Task: estimate the RPBE result for pristine fcc Cu (smallest cell, too small to slip, elongated along the normal to (553) at 0 K without lateral cell relaxation or shear, tensile stress counted positive).
Answer: normal component of stress at 0% extension 0.0 GPa, normal component of stress at 3% extension 5.1 GPa, normal component of stress at 6% extension 9.2 GPa, normal component of stress at 9% extension 12.5 GPa, normal component of stress at 12% extension 14.9 GPa and normal component of stress at 15% extension 16.6 GPa